{"compound": "ordered Ta0.5Nb0.5N", "space_group": "P321", "method": "DFT-PBEsol", "lattice constant a [Å]": 5.186, "lattice constant c [Å]": 5.789, "density [g/cm³]": 11.15, "mean distance to the nearest neighbour [Å]": 2.075, "shortest distance from Nb to its first shell of neighbours [Å]": 2.042, "longest distance from Nb to its first shell of neighbours [Å]": 2.159}
{"compound": "Ta2WCN2", "space_group": "Pm", "system": "+2.4% biaxial strain in the (010) plane", "method": "DFT-PBE", "lattice constant a [Å]": 5.311, "lattice constant b [Å]": 2.870, "lattice constant c [Å]": 5.378, "density [g/cm³]": 13.64, "mean distance to the nearest neighbour [Å]": 2.117, "shortest distance from N to its first shell of neighbours [Å]": 2.075}
{"compound": "ordered Sn0.4Ge0.6", "space_group": "R-3m", "system": "(0001) in-plane biaxial strain of +1.6%", "method": "DFT-PBE", "lattice constant a [Å]": 4.403, "lattice constant c [Å]": 52.73, "density [g/cm³]": 5.124, "mean distance to the nearest neighbour [Å]": 2.617, "shortest distance from Sn to its first shell of neighbours [Å]": 2.691, "longest distance from Sn to its first shell of neighbours [Å]": 2.883}
{"compound": "VMoSSeTe2", "space_group": "P3m1", "system": "at 0.5 GPa", "method": "PBE+D3(BJ)", "lattice constant a [Å]": 3.356, "lattice constant c [Å]": 25.44, "density [g/cm³]": 6.868, "mean distance to the nearest neighbour [Å]": 2.524, "shortest distance from Mo to its first shell of neighbours [Å]": 2.422, "longest distance from Mo to its first shell of neighbours [Å]": 2.717}
{"compound": "ordered NiGe0.5Si0.5", "space_group": "P21/m", "system": "at a pressure of 2.5 GPa", "method": "DFT-PBEsol", "lattice constant a [Å]": 5.159, "lattice constant b [Å]": 3.402, "lattice constant c [Å]": 5.604, "density [g/cm³]": 7.364, "mean distance to the nearest neighbour [Å]": 2.283, "shortest distance from Si to its first shell of neighbours [Å]": 2.256}
{"compound": "delta′-LiAl3", "space_group": "Pm-3m", "method": "DFT-r2SCAN", "lattice constant a [Å]": 4.001, "density [g/cm³]": 2.279, "mean distance to the nearest neighbour [Å]": 2.829, "measured": "a = 4.01 Å (δ' (L1_2), precipitate in Al-Li alloys)"}
{"compound": "Rb2Hf2O5", "space_group": "P4/mmm", "method": "DFT-PBE", "lattice constant a [Å]": 4.064, "lattice constant c [Å]": 9.145, "density [g/cm³]": 6.685, "mean distance to the nearest neighbour [Å]": 2.237}
{"compound": "Pb3SnO4", "space_group": "P4mm", "method": "rev-vdW-DF2", "lattice constant a [Å]": 3.977, "lattice constant c [Å]": 10.04, "density [g/cm³]": 8.409, "mean distance to the nearest neighbour [Å]": 2.302}